- c-In2O3, substitutional nickel impurity at the indium site, indium site with S6 site symmetry, charge -1, 2 unpaired electrons: DFT-HSE06 Ni–O interatomic distance (6 closest O neighbours) 2.14 angstrom, Ni–O stretching force constant for the 6 nearest O neighbors 0.8 eV/Å²